Simulation summary

Calculations on MoRu₃ [Pm-3m] with HSE06 yield a volume of 14 Å³ per atom.

With PET-OMat-S (machine-learned potential), we obtain for CaYSbS [R3m] a B0 of 51 GPa.